DFT-r2SCAN predicts that NaLaHfZrO6 (F-43m) has an E<sub>f</sub> of -3.5 eV/atom.